Simulation summary

## zero-bias junction of w-Zn<sub>0.67</sub>Mg<sub>0.33</sub>O(0001) with N-terminated TiN(111) on both sides, 8 cation layers, cation-ordered alloy with the minority species in zigzag chains, rocksalt-structured TiN strained into lattice match with the film, sharp-interface monodomain model, layers indexed from the interface at the tail of P
r2SCAN+rVV10 results
remark: not checked against measurements; the electrode is strained by up to 6.1%; an electrode reconstructed
out-of-plane polar off-centering of cations relative to anions in cation plane 7: 0.62 Å
out-of-plane polar off-centering of cations relative to anions in cation plane 8: 0.67 Å

## single Ag adatom on a 1-ML pseudomorphic Ag film on Mo(110)
r2SCAN+rVV10 results
remark: this method missed its lab check on metal adatoms; the clean slab's structure differs between functionals; the added element's arrangement is assumed
energy of adsorption from the free atom (negative for stable adsorption): -2.611 eV

## amorphous In-Zn oxide (In:Zn = 5:1), O atom (bonded to 3 In and 1 Zn at 2.12 to 2.29 Å), defect-free, quenched sample 2
DFT-r2SCAN results
remark: such values missed their lab check; a learned potential made the glass; the sign means little, as η is near 1
¹⁷O quadrupole coupling C_Q (eQV_zz/h): -3.77 MHz
EFG asymmetry parameter η: 0.93

## clean Rh(111) surface, O atom (bonded to O, and to 2 Rh of the surface) of intact adsorbed O2, adsorbed at an areal density of 1.01/nm²
RPBE ΔSCF on r2SCAN+rVV10 geometries results
remark: not checked against measurements
O 1s CLS relative to O coordinated to 2 H in an isolated H<sub>2</sub>O molecule, with the pre-adsorption surface work function added: -3.60 eV

## gaseous AlMe2(AsH3), name: (arsine)dimethylaluminium
binary-encounter-Bethe (BEB) theory on Hartree-Fock orbitals with an ωB97M-V threshold results
remark: not checked against measurements
total ionisation cross section σ<sub>ion</sub> for 8 eV electrons: 0.818 Å²
total ionisation cross section σ<sub>ion</sub> for 10 eV electrons: 1.47 Å²
total ionisation cross section σ<sub>ion</sub> for 12 eV electrons: 2.32 Å²
total ionisation cross section σ<sub>ion</sub> for 15 eV electrons: 3.93 Å²
total ionisation cross section σ<sub>ion</sub> for 20 eV electrons: 7.65 Å²
total ionisation cross section σ<sub>ion</sub> for 30 eV electrons: 12.1 Å²

## bare Cu(111), reaction Hf(NMe2)4 → C8H23HfN4* + H* (by C-H scission; Hf(NMe2)4 = tetrakis(dimethylamido)hafnium) at a full inhibitor layer of thiophene (bound by thiophene → C4H3S* + ½ H2; 4.7 per nm²), less one molecule per cell,, 1.48 nm² cell, gas at 10 Pa
transition-state theory on rev-vdW-DF2//r2SCAN+rVV10 results
remark: not checked against measurements; a product has no bond to the surface, and might desorb; assumes that the H is carried off; with estimated vibrations
log10 of the site-normalised net rate (s⁻¹) at 150 °C, parallel reactions not considered: -12.8
log10 of the site-normalised net rate (s⁻¹) at 250 °C, parallel reactions not considered: -11.4
log10 of the site-normalised net rate (s⁻¹) at 350 °C, parallel reactions not considered: -10.4

## (Mg, Ti)-codoped w-GaN with Mg on 12.5% and Ti on 12.5% of cation sites, zero stress, one Ga<sub>36</sub>Mg<sub>6</sub>Ti<sub>6</sub>N<sub>48</sub> SQS supercell, coherent switching path through the planar layered-hexagonal structure
DFT (LDA) results
remark: the same calculation in r2SCAN+rVV10 missed its lab check; real films switch at far lower fields
ideal coercive field from the steepest point of the switching energy profile, forward: 26.1 MV/cm
backward-switching intrinsic E<sub>c</sub>, from the steepest gradient of the energy–polarization path: 27.3 MV/cm

## WSi2 [I4/mmm], free-standing 2.97 nm thick (101) film, 30 atomic layers, both faces Si-terminated and cut 0.99 Å above the next W layer
RPBE on rescaled r2SCAN geometries results
Fermi-level DOS per atom: 0.273 states/(eV atom)